| crystal | case | method | remark | result |
|---|---|---|---|---|
| EtOH adsorbed on bare AlN(10-10) | undissociated, 1.08 molecules/nm² | RPBE-D3//r2SCAN+rVV10 | not checked against measurements; at best metastable, as a reacted form is lower in r2SCAN+rVV10 | adsorption energy, negative when adsorption is favourable -1.51 eV |
| AlMe3 adsorbed on hydroxylated monoclinic HfO2(-111), with 2.3 terminal OH and 2.3 bridging OH per nm² | undissociated, 0.76 molecules/nm² | RPBE-D3//r2SCAN+rVV10 | not checked against measurements; counts from the monomer, though the vapour can be largely dimers | adsorption energy, negative when adsorption is favourable -1.48 eV |
| SiMe3Cl adsorbed on fluorinated rutile TiO2(110), with 5.2 terminal F and 5.2 bridging F per nm² | undissociated, 0.87 molecules/nm² | RPBE-D3//r2SCAN+rVV10 | not checked against measurements; depends on the slab's thickness; the surface is metastable, as it has a lower form | adsorption energy, negative when adsorption is favourable -0.37 eV |
| Ni(dmap)2 adsorbed on Ni/Si-terminated NiSi(111) precovered with 2.6 Si per nm² | 1.54 nm² cell, dmap: 1-dimethylamino-2-propoxide | RPBE//rev-vdW-DF2 | the same calculation in rev-vdW-DF2 missed its lab check on clean surfaces | surface binding energy of the adsorbate, E_b (negative if bound) -0.30 eV |
| atomic O adsorbed on amorphous SiO2 with 2.1 OSiMe3 and 2.1 OH per nm² | surface concentration 0.69E14 cm-2 | rev-vdW-DF2//r2SCAN+rVV10 | not checked against measurements; distant slab atoms move, so it may depend on the cell's size; one small patch, and a learned potential made the glass; the surface is metastable, as it has a lower form; at best metastable, as a reacted form is lower in r2SCAN+rVV10; a bond of the surface opens | adsorption energy, negative when adsorption is favourable -2.20 eV; E_ads (vs. ½ O2) 0.88 eV |
| H2O adsorbate on OH/NH-terminated β-Si3N4(0001) (6.0 OH nm⁻², 6.0 NH nm⁻²) | undissociated, 0.67 molecules/nm² | r2SCAN+rVV10 | not checked against measurements; the surface is metastable, as it has a lower form | adsorption energy, negative when adsorption is favourable -0.63 eV |
| pyrrole adsorbed on bare monoclinic WO3(001) | undissociated, 0.92 molecules/nm² | HSE06-D3//r2SCAN+rVV10 | - | adsorption energy, negative when adsorption is favourable -0.92 eV |
| TiCl4(ads) on freestanding ML-MoSe2 | undissociated, 0.66 molecules/nm² | r2SCAN+rVV10 | not checked against measurements | adsorption energy, negative when adsorption is favourable -0.42 eV |